monoclinic hafnium dioxide [P2₁/c], selenium-for-oxygen substitution, 0 charge state, on the oxygen site with 3 hafnium neighbors between 2.04 and 2.14 Å
functional: DFT (r2SCAN)
remark: such values missed their lab check
O 1s initial-state CLS (binding-energy scale, perfect-crystal reference) of one atom at a distance of 2.7 Å from the defect centre: -0.20 eV
oxygen 1s initial-state core-level shift (CLS) in binding energy with respect to the pristine crystal, for the one atom with the lower value among 2 inequivalent types 2.8 Å from the center of the defect: -0.24 eV
initial-state O 1s core-level binding energy shift relative to the pristine crystal, averaged over 2 atoms at 2.8 Å from the defect center (higher value of 2 inequivalent site types at that distance): -0.07 eV
O 1s BE(defective) − BE(pristine), initial state only, 2-atom mean for the lower-valued of 2 kinds of site at 2.9 Å from the defect centre: -0.14 eV
initial-state ΔEB(O 1s) w.r.t. perfect crystal (one atom at r = 2.9 Å from defect center, higher-valued of 2 site types at this r): 0.03 eV
O 1s initial-state CLS (binding-energy scale, perfect-crystal reference) of one atom at a distance of 3.0 Å from the defect centre: 0.00 eV

bixbyite In2O3 [Ia-3], Ga on In's site next to interstitial F, charge -1, on the In site with 6 O at 2.18 Å
functional: DFT (r2SCAN)
remark: such values missed their lab check
O 1s initial-state CLS (binding-energy scale, perfect-crystal reference) of one atom at a distance of 0.8 Å from the defect centre: -0.87 eV
O 1s initial-state CLS (binding-energy scale, perfect-crystal reference) of one atom at a distance of 2.3 Å from the defect centre: -0.40 eV
oxygen 1s initial-state core-level shift (CLS) in binding energy with respect to the pristine crystal, for the one atom with the lower value among 2 inequivalent types 2.7 Å from the center of the defect: -0.46 eV
initial-state ΔEB(O 1s) w.r.t. perfect crystal (one atom at r = 2.7 Å from defect center, higher-valued of 2 site types at this r): -0.38 eV
O 1s initial-state CLS (binding-energy scale, perfect-crystal reference) of one atom at a distance of 2.8 Å from the defect centre: -0.40 eV
O 1s initial-state CLS (binding-energy scale, perfect-crystal reference) of one atom at a distance of 3.2 Å from the defect centre: -0.45 eV

baddeleyite (zirconium oxide), vacancy on the oxygen sublattice, 0 charge state, on the oxygen site with 4 zirconium neighbors between 2.15 and 2.27 Å
functional: DFT (r2SCAN)
remark: such values missed their lab check
O 1s initial-state CLS (binding-energy scale, perfect-crystal reference) of one atom at a distance of 3.3 Å from the defect centre: -0.01 eV
O 1s initial-state CLS (binding-energy scale, perfect-crystal reference) of one atom at a distance of 3.6 Å from the defect centre: -0.04 eV
oxygen 1s initial-state core-level shift (CLS) in binding energy with respect to the pristine crystal, for the one atom with the lower value among 2 inequivalent types 3.7 Å from the center of the defect: -0.03 eV
initial-state ΔEB(O 1s) w.r.t. perfect crystal (one atom at r = 3.7 Å from defect center, higher-valued of 2 site types at this r): 0.03 eV

monoclinic hafnium zirconate [Pc], yttrium-for-zirconium substitution, -1 charge state, polar o-phase, Hf and Zr ordered on alternate (001) planes
functional: DFT (r2SCAN)
remark: such values missed their lab check
O 1s initial-state CLS (binding-energy scale, perfect-crystal reference) of one atom at a distance of 3.5 Å from the defect centre: -0.13 eV
O 1s initial-state CLS (binding-energy scale, perfect-crystal reference) of one atom at a distance of 3.6 Å from the defect centre: -0.15 eV

alpha-quartz silicon(IV) oxide [P3₂21], complex of a sulfur-for-oxygen substitution and a vacancy on the silicon sublattice, net charge 0 e
functional: DFT (r2SCAN)
remark: such values missed their lab check
O 1s initial-state CLS (binding-energy scale, perfect-crystal reference) of one atom at a distance of 3.6 Å from the defect centre: 0.21 eV
oxygen 1s initial-state core-level shift (CLS) in binding energy with respect to the pristine crystal, for the one atom with the lower value among 2 inequivalent types 3.8 Å from the center of the defect: 0.02 eV
initial-state ΔEB(O 1s) w.r.t. perfect crystal (one atom at r = 3.8 Å from defect center, higher-valued of 2 site types at this r): 0.11 eV

beta-gallia, tellurium-for-oxygen substitution, 0 charge state, on the oxygen site with 3 gallium neighbors between 1.84 and 1.94 Å
functional: DFT (r2SCAN)
remark: such values missed their lab check
O 1s initial-state CLS (binding-energy scale, perfect-crystal reference) of one atom at a distance of 4.3 Å from the defect centre: 0.19 eV

corundum (aluminium oxide), complex of a fluorine-for-oxygen substitution and a gallium-for-aluminum substitution, net charge +1 e
functional: DFT (r2SCAN)
remark: such values missed their lab check
initial-state ΔEB(O 1s) w.r.t. perfect crystal (one atom at r = 3.2 Å from defect center, higher-valued of 2 site types at this r): 0.56 eV
average change in oxygen 1s binding energy from its perfect-crystal value for 2 atoms 3.6 Å from the defect center (initial-state approximation): 0.41 eV
O 1s initial-state CLS (binding-energy scale, perfect-crystal reference) of one atom at a distance of 3.7 Å from the defect centre: 0.43 eV

monoclinic indium gallium zinc oxide [P2/m], complex of a gallium antisite on the zinc site and interstitial oxygen, -1 charge state, on the oxygen site having 2 bonds to gallium of 1.89–1.90 Å and 2 to zinc of 1.99–2.34 Å, gallium and zinc arranged in rows
functional: DFT (r2SCAN)
remark: such values missed their lab check
O 1s initial-state CLS (binding-energy scale, perfect-crystal reference) of one atom at a distance of 1.2 Å from the defect centre: -1.31 eV
O 1s initial-state CLS (binding-energy scale, perfect-crystal reference) of one atom at a distance of 1.3 Å from the defect centre: -2.07 eV
oxygen 1s initial-state core-level shift (CLS) in binding energy with respect to the pristine crystal, for the one atom with the lower value among 2 inequivalent types 2.5 Å from the center of the defect: -0.60 eV
initial-state ΔEB(O 1s) w.r.t. perfect crystal (one atom at r = 2.5 Å from defect center, higher-valued of 2 site types at this r): -0.04 eV
oxygen 1s initial-state core-level shift (CLS) in binding energy with respect to the pristine crystal, for the one atom with the lower value among 2 inequivalent types 2.8 Å from the center of the defect: -0.80 eV
initial-state ΔEB(O 1s) w.r.t. perfect crystal (one atom at r = 2.8 Å from defect center, higher-valued of 2 site types at this r): -0.30 eV

rhombohedral lanthanum aluminum oxide, tin-for-aluminum substitution, net charge +1 e
functional: DFT (r2SCAN)
remark: such values missed their lab check
average change in oxygen 1s binding energy from its perfect-crystal value for 6 atoms 2.0 Å from the defect center (initial-state approximation): 0.64 eV

wurtzite ZnO [P63mc], Ag on Zn's site next to a vacancy of O, charge -1
functional: DFT (r2SCAN)
remark: such values missed their lab check
average change in oxygen 1s binding energy from its perfect-crystal value for 3 atoms 2.8 Å from the defect center (initial-state approximation): -0.93 eV
O 1s initial-state CLS (binding-energy scale, perfect-crystal reference) of one atom at a distance of 3.1 Å from the defect centre: -0.45 eV
average change in oxygen 1s binding energy from its perfect-crystal value for 3 atoms 3.3 Å from the defect center (initial-state approximation): -0.40 eV
average change in oxygen 1s binding energy from its perfect-crystal value for 2 atoms 3.6 Å from the defect center (initial-state approximation): -0.34 eV
average change in oxygen 1s binding energy from its perfect-crystal value for 2 atoms 3.7 Å from the defect center (initial-state approximation): -0.30 eV

rutile SnO2 [P42/mnm], Mo on Sn's site, charge +2
functional: DFT (r2SCAN)
remark: such values missed their lab check
average change in oxygen 1s binding energy from its perfect-crystal value for 4 atoms 1.9 Å from the defect center (initial-state approximation): 1.56 eV
average change in oxygen 1s binding energy from its perfect-crystal value for 2 atoms 2.0 Å from the defect center (initial-state approximation): 1.29 eV
average change in oxygen 1s binding energy from its perfect-crystal value for 4 atoms 3.6 Å from the defect center (initial-state approximation): 0.62 eV

sinoite (disilicon dinitride oxide), complex of a phosphorus-for-silicon substitution and hydrogen in an interstitial position, net charge 0 e
functional: DFT (r2SCAN)
remark: such values missed their lab check
O 1s initial-state CLS (binding-energy scale, perfect-crystal reference) of one atom at a distance of 1.7 Å from the defect centre: 0.36 eV
nitrogen 1s initial-state core-level shift (CLS) in binding energy with respect to the pristine crystal, for the one atom with the lower value among 2 inequivalent types 1.8 Å from the center of the defect: 0.36 eV
initial-state ΔEB(N 1s) w.r.t. perfect crystal (one atom at r = 1.8 Å from defect center, higher-valued of 2 site types at this r): 0.43 eV
nitrogen 1s initial-state core-level shift (CLS) in binding energy with respect to the pristine crystal, for the one atom with the lower value among 2 inequivalent types 2.6 Å from the center of the defect: -0.12 eV
initial-state ΔEB(N 1s) w.r.t. perfect crystal (one atom at r = 2.6 Å from defect center, higher-valued of 2 site types at this r): 0.11 eV
Si 2p initial-state CLS (binding-energy scale, perfect-crystal reference) of one atom at a distance of 2.6 Å from the defect centre: 0.15 eV

antiferrodistortive strontium titanium oxide, complex of a vacancy on the oxygen sublattice and a vacancy on the titanium sublattice, charge -2, on the O site with 2 Ti at 1.96 Å and 4 Sr at 2.67 to 2.85 Å
functional: DFT (r2SCAN)
remark: such values missed their lab check
O 1s initial-state CLS (binding-energy scale, perfect-crystal reference) of one atom at a distance of 2.2 Å from the defect centre: -0.47 eV
average change in oxygen 1s binding energy from its perfect-crystal value for 3 atoms 2.3 Å from the defect center (initial-state approximation): -0.49 eV
O 1s initial-state CLS (binding-energy scale, perfect-crystal reference) of one atom at a distance of 3.1 Å from the defect centre: -0.45 eV
oxygen 1s initial-state core-level shift (CLS) in binding energy with respect to the pristine crystal, for the one atom with the lower value among 2 inequivalent types 3.2 Å from the center of the defect: 0.03 eV
initial-state ΔEB(O 1s) w.r.t. perfect crystal (one atom at r = 3.2 Å from defect center, higher-valued of 2 site types at this r): 0.13 eV
O 1s initial-state CLS (binding-energy scale, perfect-crystal reference) of one atom at a distance of 3.3 Å from the defect centre: 0.16 eV

tetragonal zirconium(IV) silicate [I4₁/amd], aluminum-for-silicon substitution, net charge -1 e
functional: DFT (r2SCAN)
remark: such values missed their lab check
average change in oxygen 1s binding energy from its perfect-crystal value for 4 atoms 1.7 Å from the defect center (initial-state approximation): -0.97 eV
average change in oxygen 1s binding energy from its perfect-crystal value for 4 atoms 3.3 Å from the defect center (initial-state approximation): -0.28 eV
average change in oxygen 1s binding energy from its perfect-crystal value for 5 atoms 3.5 Å from the defect center (initial-state approximation): -0.26 eV

tetragonal hafnium(IV) silicate [I4₁/amd], complex of a vacancy on the silicon sublattice and hydrogen in an interstitial position, net charge -3 e
functional: DFT (r2SCAN)
remark: such values missed their lab check
O 1s initial-state CLS (binding-energy scale, perfect-crystal reference) of one atom at a distance of 1.3 Å from the defect centre: -1.29 eV
O 1s initial-state CLS (binding-energy scale, perfect-crystal reference) of one atom at a distance of 1.8 Å from the defect centre: -2.66 eV
O 1s initial-state CLS (binding-energy scale, perfect-crystal reference) of one atom at a distance of 1.9 Å from the defect centre: -2.68 eV
O 1s initial-state CLS (binding-energy scale, perfect-crystal reference) of one atom at a distance of 2.0 Å from the defect centre: -2.66 eV
oxygen 1s initial-state core-level shift (CLS) in binding energy with respect to the pristine crystal, for the one atom with the lower value among 2 inequivalent types 3.2 Å from the center of the defect: -0.89 eV
initial-state O 1s core-level binding energy shift relative to the pristine crystal, averaged over 2 atoms at 3.2 Å from the defect center (higher value of 2 inequivalent site types at that distance): -0.73 eV

anatase titanium(IV) oxide, complex of a magnesium-for-titanium substitution and hydrogen in an interstitial position, net charge -1 e
functional: DFT (r2SCAN)
remark: such values missed their lab check
O 1s initial-state CLS (binding-energy scale, perfect-crystal reference) of one atom at a distance of 3.3 Å from the defect centre: -0.47 eV
O 1s initial-state CLS (binding-energy scale, perfect-crystal reference) of one atom at a distance of 4.2 Å from the defect centre: -0.03 eV